Compound  Case  Theory  Remark  Result
amorphous Al2O3 on amorphous InGaZnO4  Cu on Ga's site with added H (charge 0; spin moment 1 μB; 1.5 Å into the amorphous InGaZnO4 from the interface; nearest its centre are Zn at 1.4 Å, O at 1.5 Å and O at 2.0 Å) in a stack  PBEsol on HSE06 geometries  atoms' shifts narrowly missed their lab check; one small model of the interface; includes a wider rearrangement of the stack  initial-state Ga 2p binding energy shift due to the defect, for a single atom 2.7 Å from the defect centre 0.06 eV; initial-state Ga 2p binding energy shift due to the defect, for a single atom 3.2 Å from the defect centre 0.27 eV; initial-state O 1s binding energy shift due to the defect, for a single atom 3.7 Å from the defect centre 0.27 eV; initial-state Al 2p binding energy shift due to the defect, for a single atom 3.8 Å from the defect centre 0.46 eV; initial-state O 1s binding energy shift due to the defect, for a single atom 3.8 Å from the defect centre 0.70 eV; initial-state O 1s binding energy shift due to the defect, for a single atom 3.9 Å from the defect centre 0.31 eV
amorphous HfO₂ film on amorphous InGa₃Zn₂O₈  O vacancy with 2 N in place of 2 O beside it (charge 0; 0.2 Å into the amorphous InGa3Zn2O8 from the interface; nearest its centre are N at 1.2 Å, Ga at 1.2 Å and Hf at 1.8 Å) in a stack  PBEsol on HSE06 geometries  atoms' shifts narrowly missed their lab check; one small model of the interface; includes a wider rearrangement of the stack; atoms move off their sites  initial-state Ga 2p binding energy shift due to the defect, for a single atom 2.9 Å from the defect centre 0.06 eV; initial-state O 1s binding energy shift due to the defect, for a single atom 3.0 Å from the defect centre -0.10 eV; initial-state Hf 4f binding energy shift due to the defect, for a single atom 3.7 Å from the defect centre -0.26 eV; initial-state O 1s binding energy shift due to the defect, for a single atom 3.7 Å from the defect centre 0.19 eV; initial-state ΔBE(O 1s) due to the defect (single atom, lower ΔBE of 2 site types 3.8 Å from defect center) -0.02 eV; defect-induced ΔEB(O 1s) (initial state, one atom 3.8 Å from the defect center, higher of 2 distinct values there) 0.19 eV
fully strained Al₀.₂₅Ga₀.₇₅N on (0001) GaN  N vacancy (charge +3; 3.6 Å into the GaN from the interface at the N face (000-1) of GaN; nearest its centre are Ga at 2.4 Å, Ga at 2.4 Å and Ga at 2.4 Å) in a stack  PBEsol on HSE06 geometries  atoms' shifts narrowly missed their lab check; one small model of the interface; the alloy is an ordered stand-in  initial-state ΔBE(Ga 2p) due to the defect (avg. of 3 atoms, 2.4 Å from defect center) 1.91 eV; initial-state Ga 2p binding energy shift due to the defect, for a single atom 2.5 Å from the defect centre 1.69 eV; initial-state N 1s shift from the defect for the 3rd highest-valued of 3 atom sorts at 3.2 Å from the defect's centre, averaged over 2 atoms 1.14 eV; initial-state N 1s core-level binding-energy shift from the defect, 7-atom mean at 3.2 Å from the defect's centre, sort ranked 2nd highest in value of 3 there 1.27 eV; initial-state N 1s binding-energy shift caused by the defect (mean over 2 atoms 3.2 Å from the defect's centre, the highest in value of 3 sorts there) 1.31 eV; initial-state Ga 2p binding energy shift due to the defect, for a single atom 3.2 Å from the defect centre 1.15 eV